r2SCAN+rVV10 gives dicarbonyl(cyclopentadienyl)(ethyl)ruthenium adsorbed on a full inhibitor layer of acetylacetone (enol) (bound by Hacac → C5H7O2* + ½ H2; 2.5 per nm²), less one molecule per cell, on Ru(0001) (clean surface) (surface cell area 1.57 nm²) (remark: not checked against measurements; it binds more strongly between the inhibitors) a molecular adsorption energy (negative if bound) of -0.92 eV.